First-principles data

formula, space group, functional, remark, result
RbSO2F, P21/m, r2SCAN, -, pressure coefficient of the band gap dE_g/dP -71.9 meV/GPa; computed bandgap volume deformation potential αV 1.23 eV; computed dE_g^dir/d ln V 1.23 eV; bulk modulus 17.2 GPa
Ba7Rh(BO3)6, R-3, r2SCAN, -, pressure coefficient of the band gap dE_g/dP -3.5 meV/GPa; computed bandgap volume deformation potential αV 0.24 eV; computed dE_g^dir/d ln V 0.09 eV; bulk modulus 69.2 GPa
GaInZnTe3S, P1, r²SCAN+rVV10, -, pressure coefficient of the band gap dE_g/dP 11.7 meV/GPa; computed bandgap volume deformation potential αV -0.41 eV; computed dE_g^dir/d ln V -2.48 eV; bulk modulus 35.4 GPa
CaAgScS3, P21/m, r2SCAN, -, pressure coefficient of the band gap dE_g/dP -33.7 meV/GPa; computed bandgap volume deformation potential αV 2.01 eV; computed dE_g^dir/d ln V 1.60 eV; bulk modulus 59.6 GPa
BaMnIrO6, P312, r²SCAN+U, -, pressure coefficient of the band gap dE_g/dP -3.7 meV/GPa; computed bandgap volume deformation potential αV 0.36 eV; computed dE_g^dir/d ln V 0.10 eV; d ln μ/d ln V of the magnetic moment μ 0.38; bulk modulus 97.8 GPa
ordered Sr0.8Ca0.2Se, I4/mmm, r²SCAN+rVV10, -, pressure coefficient of the band gap dE_g/dP -46.2 meV/GPa; computed bandgap volume deformation potential αV 2.21 eV; computed dE_g^dir/d ln V 2.12 eV; bulk modulus 47.8 GPa
BaCo(CO3)F2, P63, r²SCAN+U, -, pressure coefficient of the band gap dE_g/dP -15.7 meV/GPa; computed bandgap volume deformation potential αV 1.00 eV; computed dE_g^dir/d ln V 0.83 eV; d ln μ/d ln V of the magnetic moment μ 0.02; bulk modulus 63.7 GPa
Dy2Mo2O7, I41/a, r²SCAN+U, 4f levels left out; 4f moments left out, pressure coefficient of the band gap dE_g/dP -10.4 meV/GPa; computed bandgap volume deformation potential αV 2.07 eV; computed dE_g^dir/d ln V 1.29 eV; d ln μ/d ln V of the magnetic moment μ 0.15; bulk modulus 200 GPa